{"formula": "Mg3Hg3Se5Te", "sg": "P3m1", "xc": "DFT-r2SCAN", "formation energy per atom [eV atom⁻¹]": -0.83}
{"formula": "BaYTe2F", "sg": "P4/mmm", "xc": "PET-MAD-S 1.6+D3(BJ) (machine-learned potential)", "formation energy per atom [eV atom⁻¹]": -2.62}